U₂Pt₂In intermetallic in P4₂/mnm, no. 136, (100) face, 14.8 Å thick film
functional: GGA-PBEsol
remark: doubtful
magnetic moment: 0.57 μB/atom

YRuP in P-62m, neutral H interstitial, 27-atom cell
functional: sX-LDA
density of states within about 0.4 eV of the Fermi level: 0.252 states/eV per atom

SrCuMnTe3 in P21/m, (010) surface, 4.1 Å film
functional: r2SCAN meta-GGA
magnetic moment: 0.67 μB/atom

ordered Cd₀.₆Zn₀.₄S, (100) thin film, film thickness ~8 Å, {110}-oriented with respect to the parent cubic axes, O in place of the outermost S
functional: sX-LDA
electron affinity: 4.50 eV